HSE predicts that the tetragonal AlTiTaO₆(100) surface (P4₂nm) (4.6 Å film) has an ionisation energy of 9.13 eV. r²SCAN+D3(BJ) gives a chlorine atom occupying a selenium lattice site (ClSe) in hexagonal SnSSe (P6₃mc) (25% Cl) (remark: doubtful) a net spin magnetization integrated over the cell of 0.343 μ_B and a maximum spin magnetic moment on a single atom of 0.104 μ_B. r²SCAN+D3(BJ) predicts that an ultrathin sheet of orthorhombic ZrSSe (Pmn2₁) (5 layers) (remark: doubtful) has a conduction band minimum below the vacuum level of 5.20 eV. GGA-PBEsol gives the (100) surface of Nb8V2Mo (C2/m) (15.1 Å film) a surface energy per unit area of 2.78 J/m2. MACE-MPA-0 (machine-learned potential) gives Ge substituting for Ga (site 4 of 4) in Ga2S3 (Cm) (1 in 12) a substitution energy of 1.66 eV. optB86b-vdW gives tetragonal RuPtNi₂Al₄ (P4/mmm) a near-Fermi-level density of states (DOS, window half-width ≈ 0.4 eV) of 0.386 states/eV per atom. MACE-MPA-0 (machine-learned potential) gives hexagonal Ta₃Te₄ (P6₃/m) a shear modulus (VRH average) of 33.78 GPa, an E_Hill of 84.98 GPa, a stiffness matrix element C11 of 81.37 GPa, a stiffness matrix element C12 of 30.86 GPa, a stiffness matrix element C13 of 50.47 GPa and a stiffness matrix element C33 of 125.0 GPa. OFR2 gives a neutral tin monovacancy (VSn) (next to 4 Si) in trigonal Sn₂Si₉C (P3m1) (36-atom cell) a near-Fermi-level density of states (DOS, window half-width ≈ 0.4 eV) of 0.169 states/eV per atom. GGA-PBEsol gives a (001)-oriented slab of HfIn₂ (about 13 Å thick) a near-Fermi-level density of states (DOS, window half-width ≈ 0.2 eV) of 0.425 states/eV per atom. r²SCAN gives a neutral palladium monovacancy (VPd) in cubic Zr₆PdIn (Pm3̄) (32-atom cell) an average outward displacement of the defect's nearest neighbors of 0.073 Å and a displacement d_max of the most displaced host atom of 0.076 Å. BEEF-vdW gives the tetragonal ordered NbW₀.₅Mo₀.₅(110) surface (P4/mmm) (6.8 Å film) a work function of 4.79 eV. GGA-PBEsol gives the hexagonal AuAl(0001) surface (P6₃/mcm) (9.5 Å film) a work function of 4.71 eV. AM05 predicts that the orthorhombic Rh₆Zn₅B(001) surface (Immm) (12.2 Å film) has a work function of 4.29 eV. GGA-PBEsol predicts that an aluminum atom occupying a gallium lattice site (AlGa) (site 3 of 3) in a sheet of ordered In₀.₂₅Ga₀.₇₅Se (1 in 12) (remark: doubtful) has an ionisation energy of 5.91 eV. r²SCAN gives orthorhombic IrNi₅Cu₂ (Immm) a net spin moment of 0.41 μB/atom. r²SCAN+D3(BJ) predicts that a scandium atom occupying a vanadium lattice site (Sc_V) in indium vanadate-V (1 in 4) has a theoretical electronic gap between occupied and empty levels of 0.890 eV. DFT-LDA predicts that the hexagonal Mg₂RhSi(101̄0) surface (P6₃/mmc) (3.6 Å film) (remark: doubtful: it includes the strain energy of another functional's geometry) has a surface energy per unit area of 1.59 J/m2. vdW-DF-C09 predicts that a neutral native sulfur interstitial (Sᵢ) in rhombohedral CaCu₃S₃ (R3̄) (28-atom cell, from the pure elements) (remark: doubtful: it includes the strain energy of another functional's geometry) has an energy of formation of 0.71 eV. HSE gives neutral tantalum on the niobium site (TaNb) in monoclinic ordered Ta₀.₅Nb₀.₅Ge₂ (C2/m) (48-atom cell) a near-Fermi-level density of states (DOS, window half-width ≈ 0.4 eV) of 0.237 states/eV per atom. r²SCAN predicts that a tantalum atom occupying a tin lattice site (TaSn) in ilmenite-type calcium tin oxide (1 in 6) has a cell parameter a of 5.540 Å, a lattice parameter c of 15.17 Å, a mean distance between the dopant and its 6 nearest neighbours of 2.013 Å and a ΔV/V (per-atom volumes) of 0.498 %. DFT-LDA predicts that Sr2TaNbO6 (Fm-3m) has a formation energy of -3.24 eV atom⁻¹. r²SCAN predicts that a neutral As vacancy (site 3 of 4) in Ga2AlPAs2 (P3m1) (48-atom cell, from the pure elements) has an energy of formation of 4.32 eV. r²SCAN predicts that the trigonal ZrNbCGe(112̄0) surface (P3̄m1) (6.5 Å film) has a ⟨dNN⟩ of 2.277 Å, a slab thickness between the outermost nuclei of 5.075 Å and a minimum interatomic distance of 2.098 Å. HSE gives a rhenium atom occupying a molybdenum lattice site (ReMo) in orthorhombic molybdenum(VI) oxide (25% Re) a theoretical electronic gap between occupied and empty levels of 0.000 eV. r²SCAN gives orthorhombic ordered GaP₀.₁₂₅As₀.₈₇₅ (Cmm2) a cell parameter a of 7.976 Å, a b lattice parameter of 15.95 Å and a lattice parameter c of 5.640 Å. HSE predicts that Mn2CoZn (P4mm) (remark: doubtful: it includes the strain energy of another functional's geometry) has a formation energy of 0.46 eV atom⁻¹. GGA-PBEsol predicts that La3AgO6 (P2/m) has a threshold energy for strong absorption (10 per micrometer) of 2.033 eV, a power reflection coefficient at 589 nm of 25.35 %, a real part of the complex refractive index at 589 nm of 2.903, a k (589 nm) of 0.568, a real part of the complex refractive index at 193 nm of 2.292 and a k (193 nm) of 1.198. r²SCAN+rVV10 gives Ge substituting for Si in ilmenite-type ZnSiO3 (R-3) (1 in 8) a substitution energy of 3.20 eV. HSE gives the tetragonal Ag₅SF₄(100) surface (I4/m) (7.8 Å film) a near-Fermi-level density of states (DOS, window half-width ≈ 0.2 eV) of 0.236 states/eV per atom. HSE predicts that the tetragonal Rh₈Sn(100) surface (I4/mmm) (8.1 Å film) has a work function of 4.09 eV. r²SCAN+rVV10 gives Ge substituting for Al (next to 4 P) in Al4P3As (Pmm2) (1 in 16) (remark: doubtful: the moment doesn't fit the electron count, so bands are partly filled on this k-mesh) a net spin magnetization integrated over the cell of 0.731 μ_B and a maximum spin magnetic moment on a single atom of 0.101 μ_B. DFT-LDA gives a neutral bismuth monovacancy (VBi) in tetragonal NaMnBi (P4/nmm) (24-atom cell) (remark: doubtful: the moment doesn't fit the electron count, so bands are partly filled on this k-mesh) a net spin magnetization integrated over the cell of 0.523 μ_B and a maximum spin magnetic moment on a single atom of 3.527 μ_B.